First-principles data

r2SCAN+rVV10 run on orthorhombic Cs2SnTe3 [#64] finished: theoretical density = 4.99 g/cm3, energy relative to competing phases = 7 meV/atom, crystal binding energy relative to isolated atoms = 2.96 eV atom⁻¹
r2SCAN+U run on trigonal Bi2Ni6O9 [#147] finished: highest magnetic moment on any atom = 1.67 μ_B, μ_0M_s = 0.00 T, energy by which FM order is favored over the best competing order = -51 meV per magnetic atom
r2SCAN+rVV10 run on tetragonal B2AsP [#115], (001) face (remark: may be polar) finished: surface energy γ = 2.09 J/m2
DFT (r2SCAN) run on PbY8Sc7O16(O2)8 [Pm] finished: theoretical density = 5.04 g/cm3, energy relative to competing phases = 92 meV/atom, crystal binding energy relative to isolated atoms = 6.21 eV atom⁻¹
r2SCAN+rVV10 run on rhombohedral Cd2In2Se5 [#160] finished: magnetic moment = 0.00 Bohr magnetons per atom
DFT (r2SCAN) run on CaN7 [R-3m] (remark: with most of the surface rearranged) finished: equilibrium crystal shape (ECS) elongation = 1, ECS flatness = 1, mean surface energy of the equilibrium morphology = 0.17 J/m2, 5 nm particle formation energy = -0.142 eV atom⁻¹, equilibrium morphology sphericity = 0.92
r2SCAN+rVV10 run on KCdAs [P4/nmm] finished: E_form = -0.56 eV atom⁻¹
DFT (r2SCAN) run on orthorhombic Zr12CdTlC6Te4 [#38] finished: incompressibility = 127 GPa
r2SCAN+rVV10 run on monoclinic ordered GeTe0.5Se0.5 [#12] finished: E_form = -0.15 eV atom⁻¹
r2SCAN+rVV10 run on trigonal ordered Cs0.5RbK0.5TeO3 [#147] finished: magnetic moment = 0.00 Bohr magnetons per atom
DD-RSH-CAM with spin-orbit coupling run on cubic Cs2CaCdCl6 [#225] finished: computed lowest direct band-to-band transition energy minus band gap in DD-RSH-CAM = 0.00 eV
r2SCAN+D4 run on ThTe3 [Cmcm], (010) surface finished: surface energy γ = 0.16 J/m2
DFT (r2SCAN) run on cubic SrHg3Ti4O12 [#204] finished: magnetic moment = 0.00 Bohr magnetons per atom
hybrid DFT (HSE06) run on orthorhombic Sr2Am2O5 [#63] finished: computed VBM–CBM gap = 2.34 eV
DFT (r2SCAN) run on La6Nd2O10NF [P2/m] finished: shear modulus = 45 GPa, E-modulus = 119 GPa
hybrid DFT (HSE06) run on rhombohedral LaLuO3 [#161] finished: computed direct band gap = 5.84 eV [experimental value: LaLuO3 (perovskite, Pnma): optical gap 5.6 eV]
DFT (r2SCAN) run on tetragonal Co2TlAs2 [#139] finished: volume per atom = 19.1 A^3/atom
RPA on RPBE's orbitals, for r2SCAN's lowest face run on cubic Fe2TiSi [#225] finished: surface formation energy calculated within the random-phase approximation (RPA) = 2.91 J/m2
r2SCANh run on orthorhombic CuTaO3 [#62] finished: magnetic moment = 0.00 Bohr magnetons per atom
DFT (r2SCAN) run on rhombohedral RuIr3 [#166] finished: theoretical density = 20.05 g/cm3, energy relative to competing phases = 25 meV/atom, crystal binding energy relative to isolated atoms = 6.93 eV atom⁻¹, density of states at the Fermi level = 0.86 per eV per atom
hybrid DFT (HSE06) run on RbLuO2 [P63/mmc] finished: computed direct band gap = 5.26 eV
DFT (r2SCAN) run on orthorhombic PrNi4Ru [#65] finished: volume per atom = 14.8 A^3/atom
DFT (r2SCAN) run on cubic TaCo [#221] finished: degree of current spin polarization (negative when minority-spin dominated) = 3 %, lowest Drude plasma frequency in any crystal direction = 3.66 eV, free-carrier plasma frequency along the direction where it is highest = 3.66 eV, resistivity–MFP product = 19.9 10⁻¹⁶ Ω m², ρ × λ (best axis) = 19.9 10⁻¹⁶ Ω m², resistivity times electron mean free path along the axis where the product is largest = 19.9 10⁻¹⁶ Ω m²
r2SCAN+U run on CuIn11W12O48 [C2/m] finished: theoretical density = 8.24 g/cm3, energy relative to competing phases = 22 meV/atom
r2SCAN+rVV10 run on tetragonal Sr3PtBO2N [#129] finished: shear modulus = 64 GPa, E-modulus = 161 GPa
RPBE run on tetragonal AcNiBi2 [#129], (001) face (remark: relaxed again to a volume 8% larger than its try's) finished: ΔE_C (RPBE) = 3.92 eV, ΔE_O (RPBE) = -1.25 eV, difference in energy of adsorption (C minus O) at the GGA-RPBE level = 5.17 eV
DFT (r2SCAN) run on cubic Ca3InO [#221], (110) face finished: electron work function = 2.48 eV
r2SCANh run on rhombohedral Mg24PN15 [#148] finished: magnetic moment = 0.00 Bohr magnetons per atom
DFT-PBEsol run on NaCl-type ScO, (111) face finished: surface energy γ = 1.42 J/m2
DFT (r2SCAN) run on CaCu2O4 [P42/mmc] finished: shear modulus = 39 GPa, E-modulus = 100 GPa
DFT (r2SCAN) run on SrNbCN [P4/nmm] finished: magnetic moment = 0.00 Bohr magnetons per atom
r2SCAN+rVV10 run on ScSnS2Br [Pnma] finished: E_form = -1.47 eV atom⁻¹